Calculated properties

1. SrSnP (100) surface (space group P4/nmm), 4.3 Å thick: PW91 electronic DOS in a window of about ±0.2 eV centered on the Fermi energy 0.346 states/eV per atom
2. yttrium monochloride (YCl) (space group R-3m), 2D sheet, 1-layer slab: LDA (VWN) electronic DOS in a window of about ±0.2 eV centered on the Fermi energy 1.736 states/eV per atom
3. YNi2P2 (space group I4/mmm), (100) surface, 5.7 Å film: GGA-PBEsol electronic DOS in a window of about ±0.2 eV centered on the Fermi energy 0.586 states/eV per atom
4. 1T-CrTe2 (space group P-3m1), sheet, 2 layers: rev-vdW-DF2 electronic DOS in a window of about ±0.2 eV centered on the Fermi energy 0.621 states/eV per atom, spin polarisation in the vicinity of the Fermi level 49.24 %, largest atomic spin magnetic moment 2.670 Bohr magnetons
5. Li3Ga2 (0001) surface (space group R-3m), 18.4 Å thick: r²SCAN electronic DOS in a window of about ±0.2 eV centered on the Fermi energy 0.349 states/eV per atom
6. TiTaAlC (10-10) surface (space group P-3m1), 13.3 Å thick: GGA-PBE electronic DOS in a window of about ±0.2 eV centered on the Fermi energy 0.545 states/eV per atom
7. Rh (space group Fm-3m): GGA-PBE electronic DOS in a window of about ±0.2 eV centered on the Fermi energy 1.363 states/eV per atom, ⟨vF⟩ 5.872 10⁵ m/s
8. CoNiSi2 (space group Pmc21): GGA-PBE electronic DOS in a window of about ±0.2 eV centered on the Fermi energy 0.329 states/eV per atom
9. NbW2S4Se2 (space group Cm), sheet, 1 layer: PBE+D3(BJ) electronic DOS in a window of about ±0.2 eV centered on the Fermi energy 0.412 states/eV per atom
10. CuSnO2 (space group P4mm), 2D sheet, 1-layer slab: DFT-LDA electronic DOS in a window of about ±0.2 eV centered on the Fermi energy 0.224 states/eV per atom
11. D022 ZrAl3 (space group I4/mmm): r²SCAN electronic DOS in a window of about ±0.2 eV centered on the Fermi energy 0.320 states/eV per atom, ⟨vF⟩ 6.413 10⁵ m/s
12. RuFe2Ni (110) surface (space group P4/mmm), 4.2 Å thick: GGA-PBE electronic DOS in a window of about ±0.2 eV centered on the Fermi energy 1.498 states/eV per atom, spin polarisation in the vicinity of the Fermi level -13.20 %, largest atomic spin magnetic moment 2.759 Bohr magnetons
13. VPtNi (space group Imm2), (010) surface, 9.1 Å film: PW91 electronic DOS in a window of about ±0.2 eV centered on the Fermi energy 1.315 states/eV per atom
14. HfZrCu (100) surface (space group I4mm), 4.7 Å thick: GGA-PBEsol electronic DOS in a window of about ±0.2 eV centered on the Fermi energy 1.382 states/eV per atom
15. TaP4 (space group P4/mmm): LDA (VWN) electronic DOS in a window of about ±0.2 eV centered on the Fermi energy 0.400 states/eV per atom
16. TiO (space group P-62m), (10-10) surface, 7.1 Å film: r²SCAN electronic DOS in a window of about ±0.2 eV centered on the Fermi energy 0.610 states/eV per atom
17. Ta2WSi6 (001) surface (space group C222), 19.6 Å thick: r²SCAN electronic DOS in a window of about ±0.2 eV centered on the Fermi energy 0.460 states/eV per atom
18. rock salt titanium mononitride (001) surface, 10.6 Å thick: RPBE electronic DOS in a window of about ±0.2 eV centered on the Fermi energy 0.427 states/eV per atom
19. PtNiGeSi (100) surface (space group P21), 9.7 Å thick: GGA-PBEsol electronic DOS in a window of about ±0.2 eV centered on the Fermi energy 0.466 states/eV per atom
20. TaV (space group Cmmm): GGA-PBE electronic DOS in a window of about ±0.2 eV centered on the Fermi energy 1.722 states/eV per atom, ⟨vF⟩ 3.905 10⁵ m/s
21. Ni3Al4 (001) surface (space group C2/m), 4.5 Å thick: DFT-LDA electronic DOS in a window of about ±0.2 eV centered on the Fermi energy 0.578 states/eV per atom
22. FeCoNi (11-20) surface (space group P3m1), 3.7 Å thick: GGA-PBEsol electronic DOS in a window of about ±0.2 eV centered on the Fermi energy 1.336 states/eV per atom, spin polarisation in the vicinity of the Fermi level -71.23 %, largest atomic spin magnetic moment 2.870 Bohr magnetons
23. ordered PtGe0.5Si0.5 (100) surface (space group Pmma), 4.9 Å thick: r²SCAN electronic DOS in a window of about ±0.2 eV centered on the Fermi energy 0.163 states/eV per atom
24. rutile-type ruthenium oxide (001) surface, 4.6 Å thick: vdW-DF-C09 electronic DOS in a window of about ±0.2 eV centered on the Fermi energy 0.674 states/eV per atom